Mn2SbTe (P-6m2)
functional: r²SCAN
remark: the magnetic order is undecided
magnetic moment per atom: 0.00 μB/atom

DyTa3Se6 (No. 182)
functional: r²SCAN+rVV10
remark: 4f moments left out
magnetic moment per atom: 0.00 μB/atom

Pd4H3 (No. 65)
functional: r²SCAN
magnetic moment per atom: 0.00 μB/atom

CsCl-type LuIr
functional: r²SCAN
magnetic moment per atom: 0.00 μB/atom

Ca2RhVO6 (No. 14)
functional: r²SCANh
magnetic moment per atom: 0.00 μB/atom

ordered Mg0.8Zn0.2S (No. 160)
functional: HSE06
magnetic moment per atom: 0.00 μB/atom

Ba2AuBi (No. 225)
functional: r²SCAN+rVV10
magnetic moment per atom: 0.00 μB/atom

BaZrTe3 (No. 194)
functional: r²SCAN+rVV10
magnetic moment per atom: 0.00 μB/atom

Na3HTe (No. 194)
functional: r²SCAN
magnetic moment per atom: 0.00 μB/atom

La2ZrS5 (No. 62)
functional: r²SCAN+rVV10
magnetic moment per atom: 0.00 μB/atom

Na3CrF6 (No. 206)
functional: HSE06
remark: the magnetic order is undecided
magnetic moment per atom: 0.30 μB/atom

CsTl3Sn4S6 (P21)
functional: r²SCAN+rVV10
magnetic moment per atom: 0.00 μB/atom

TaVO5 (No. 85)
functional: r²SCAN+U
magnetic moment per atom: 0.00 μB/atom

HoRuGe (Pnma)
functional: r²SCAN
remark: 4f moments left out
magnetic moment per atom: 0.00 μB/atom

PdSe5 (No. 148)
functional: HSE06
magnetic moment per atom: 0.00 μB/atom

LiO2 (No. 127)
functional: r²SCAN
magnetic moment per atom: 0.00 μB/atom

Sc3O4 (No. 227)
functional: r²SCAN
remark: the magnetic order is undecided
magnetic moment per atom: 0.06 μB/atom

CaHfH4 (No. 141)
functional: r²SCAN
magnetic moment per atom: 0.00 μB/atom

Cs3Cu2NbTe4I2 (No. 121)
functional: r²SCAN
magnetic moment per atom: 0.00 μB/atom

Bi2O3F (Amm2)
functional: r²SCAN+rVV10
magnetic moment per atom: 0.00 μB/atom

Hf2Co7 (Fmmm)
functional: r²SCAN
magnetic moment per atom: 1.08 μB/atom

YSc7O7 (No. 216)
functional: r²SCAN
magnetic moment per atom: 0.00 μB/atom

Ra2Sr2HgSi (No. 11)
functional: r²SCAN
magnetic moment per atom: 0.00 μB/atom

half-Heusler LiMgP (F-43m)
functional: r²SCAN+rVV10
magnetic moment per atom: 0.00 μB/atom